Cu self-diffusion along the Σ3 (112)[1-10] symmetric tilt grain boundary in fcc Cu | PBEsol (remark: the same calculation in r2SCAN missed its lab check) | Evf of Cu: 0.86 eV | Cu self-interstitial atom formation energy: 1.35 eV